| crystal | functional | remark | result |
|---|---|---|---|
| Y$_{2}$C–GaN (10$\bar{1}$0) interface | r²SCAN with HSE06 band edges | this method failed its lab check | electron barrier height 0.57 eV; hole barrier height 2.58 eV |
| Zn$_{0.6875}$Mg$_{0.3125}$S$_{0.625}$Te$_{0.375}$–Cd$_{0.0625}$Mg$_{0.9375}$S$_{0.8125}$Se$_{0.1875}$ heterointerface on a (001) Zn$_{0.6875}$Cd$_{0.3125}$Se substrate | HSE06+SOC | - | conduction band offset ΔE$_{c}$ (positive if lower in Zn$_{0.6875}$Mg$_{0.3125}$S$_{0.625}$Te$_{0.375}$) 0.177 eV; valence band offset ΔE$_{v}$ (positive if lower in Cd$_{0.0625}$Mg$_{0.9375}$S$_{0.8125}$Se$_{0.1875}$) 1.422 eV; calculated energy gap of Zn$_{0.6875}$Mg$_{0.3125}$S$_{0.625}$Te$_{0.375}$ 2.266 eV; calculated energy gap of Cd$_{0.0625}$Mg$_{0.9375}$S$_{0.8125}$Se$_{0.1875}$ 3.865 eV |
| Nb$_{3}$Te (110) (Pm$\bar{3}$n)/PtO$_{2}$ (010) (Pnnm) stack | r²SCAN+rVV10 | - | shortest interfacial contact distance 1.89 angstrom; interfacial dipole -3.58 eV |
| LaGa2 on GaN(0001) | r²SCAN with HSE06 band edges | this method failed its lab check | electron barrier height 0.31 eV; hole barrier height 2.84 eV |